Computed values

compound & symmetry & functional & result \\
\hline
La$_2$PBr$_2$ & P$\bar{3}$m1, No. 164 & DFT (r2SCAN) & plasma energy in r2SCAN 2.78 eV; resistivity at 300 K of a square wire 8 nm wide in r2SCAN 50.4 μΩ cm; phonon-limited resistivity at 77 K by Ziman's formula in r2SCAN 9.08 μΩ cm; rise of the phonon-limited resistivity with temperature at 300 K in r2SCAN 0.355 % per K; Drude lifetime of the electrons at 300 K in r2SCAN 12.6 fs; ratio of the highest to the lowest resistivity by direction 87.74 \\
Tc$_2$Al & I4/mmm, No. 139 & DFT (r2SCAN) & plasma energy in r2SCAN 4.96 eV; resistivity at 300 K of a square wire 8 nm wide in r2SCAN 25.3 μΩ cm; phonon-limited resistivity at 77 K by Ziman's formula in r2SCAN 1.56 μΩ cm; rise of the phonon-limited resistivity with temperature at 300 K in r2SCAN 0.39 % per K; Drude lifetime of the electrons at 300 K in r2SCAN 14.0 fs; ratio of the highest to the lowest resistivity by direction in r2SCAN 1.75 \\
Zr$_4$PdCd & P4/mmm, No. 123 & DFT (r2SCAN) & plasma energy in r2SCAN 3.26 eV; resistivity at 300 K of a square wire 8 nm wide in r2SCAN 67.6 μΩ cm; phonon-limited resistivity at 77 K by Ziman's formula in r2SCAN 12.67 μΩ cm; rise of the phonon-limited resistivity with temperature at 300 K in r2SCAN 0.35 % per K; Drude lifetime of the electrons at 300 K in r2SCAN 7.3 fs; ratio of the highest to the lowest resistivity by direction 1.93 \\
BaPdSi & P2$_1$3, No. 198 & DFT (r2SCAN) & plasma energy in r2SCAN 2.24 eV; resistivity at 300 K of a square wire 8 nm wide in r2SCAN 88.4 μΩ cm; phonon-limited resistivity at 77 K by Ziman's formula in r2SCAN 6.05 μΩ cm; rise of the phonon-limited resistivity with temperature at 300 K in r2SCAN 0.37 % per K; Drude lifetime of the electrons at 300 K 25.1 fs; ratio of the highest to the lowest resistivity by direction in r2SCAN 1 \\
NbBeB & I4$_1$md, No. 109 & DFT (r2SCAN) & plasma energy in r2SCAN 2.32 eV; resistivity at 300 K of a square wire 8 nm wide in r2SCAN 64.5 μΩ cm; phonon-limited resistivity at 77 K by Ziman's formula in r2SCAN 0.62 μΩ cm; rise of the phonon-limited resistivity with temperature at 300 K 0.49 % per K; Drude lifetime of the electrons at 300 K in r2SCAN 84.8 fs; ratio of the highest to the lowest resistivity by direction in r2SCAN 1.12 \\
Zr2CBi & P63/mmc & DFT (r2SCAN) & plasma energy in r2SCAN 5.47 eV; resistivity at 300 K of a square wire 8 nm wide in r2SCAN 25.9 μΩ cm; phonon-limited resistivity at 77 K by Ziman's formula in r2SCAN 3.73 μΩ cm; rise of the phonon-limited resistivity with temperature at 300 K in r2SCAN 0.37 % per K; Drude lifetime of the electrons at 300 K in r2SCAN 7.8 fs; ratio of the highest to the lowest resistivity by direction 2.74 \\
Nb5Si3B & P63/mcm & DFT (r2SCAN) & plasma energy in r2SCAN 3.56 eV; resistivity at 300 K of a square wire 8 nm wide in r2SCAN 50.5 μΩ cm; phonon-limited resistivity at 77 K by Ziman's formula in r2SCAN 4.18 μΩ cm; rise of the phonon-limited resistivity with temperature at 300 K in r2SCAN 0.401 % per K; Drude lifetime of the electrons at 300 K in r2SCAN 9.8 fs; ratio of the highest to the lowest resistivity by direction 1.22 \\
ScPd & Pm-3m & DFT (r2SCAN) & plasma energy in r2SCAN 6.77 eV; resistivity at 300 K of a square wire 8 nm wide in r2SCAN 16.5 μΩ cm; phonon-limited resistivity at 77 K by Ziman's formula 2.21 μΩ cm; rise of the phonon-limited resistivity with temperature at 300 K in r2SCAN 0.35 % per K; Drude lifetime of the electrons at 300 K in r2SCAN 9.9 fs; ratio of the highest to the lowest resistivity by direction in r2SCAN 1 \\